Computed values

[r2SCAN meta-GGA] K4Hf5O12 (10-12) [#164]: surface energy = 1.08 J/m2